Computed values

Ti3Ru4Al [I4/mmm] / HSE06 / electronic density of states near the Fermi level (within about 0.2 eV) 0.289 states/eV per atom
(100)-oriented NbTa2TiC4 surface [I-4m2, tetragonal], 8.8 Å film / r²SCAN+SOC / electronic density of states near the Fermi level (within about 0.2 eV) 0.270 states/eV per atom
PtY2Si, (001) thin film, about 7 Å thick (on the ordered crystal's own axes), with La for the outermost Y / PBEsol / electronic density of states near the Fermi level (within about 0.2 eV) 0.369 states/eV per atom
Nb3PdS6 [R-3] / PBEsol / electronic density of states near the Fermi level (within about 0.2 eV) 0.688 states/eV per atom / isotropic shear modulus μ (Hill approximation) 38.08 GPa / E_Hill 99.18 GPa / second-order elastic constant C11 163.7 GPa / second-order elastic constant C12 61.39 GPa / second-order elastic constant C13 50.84 GPa
(010)-oriented ordered Ba0.5Sr0.5Ge surface [Pmc21, orthorhombic], 6.3 Å film / r2SCAN / electronic density of states near the Fermi level (within about 0.2 eV) 0.354 states/eV per atom
(100)-oriented GaNi2V surface [I4/mmm, tetragonal], 3.9 Å film / HSEsol / electronic density of states near the Fermi level (within about 0.2 eV) 0.303 states/eV per atom
(101)-oriented Sc5Si3 surface [I4/mcm, tetragonal], 11.9 Å film / HSE06 / electronic density of states near the Fermi level (within about 0.2 eV) 0.646 states/eV per atom
AlAg2Ti, (110) thin film, about 8 Å thick / PBEsol (remark: doubtful) / electronic density of states near the Fermi level (within about 0.2 eV) 0.794 states/eV per atom / spin polarization near the Fermi level 15.03 % / maximum local spin moment 1.211 Bohr magnetons
(110)-oriented MoHfN surface [P4/nmm, tetragonal], 9.0 Å film / HSE06 / electronic density of states near the Fermi level (within about 0.2 eV) 0.221 states/eV per atom
(101)-oriented Ga2Co3Fe surface [P4/mmm, tetragonal], 10.8 Å film / vdW-DF-cx / electronic density of states near the Fermi level (within about 0.2 eV) 0.744 states/eV per atom / spin polarization near the Fermi level -21.78 % / maximum local spin moment 2.894 Bohr magnetons
InAu2Th, (110) thin film, about 12 Å thick, with Pd for the outermost Au / PBEsol / electronic density of states near the Fermi level (within about 0.2 eV) 0.534 states/eV per atom
AuSn2Sb [R-3m] / LDA / electronic density of states near the Fermi level (within about 0.2 eV) 0.437 states/eV per atom / mean carrier speed at the Fermi energy 9.590 10⁵ m/s